Computed values

2H-WSe2 in P63/mmc, N on Se's site next to N on Se's site, 2H polytype, at the measured lattice, charge 0, Cs symmetry
functional: r²SCAN
average N–W distance over 3 neighbors for the second of the defect's two N atoms: 2.009 Å
⟨d(N–W)⟩ over 3 W neighbors of one of the defect's two N atoms: 2.009 Å
net spin magnetic moment: 0 Bohr magnetons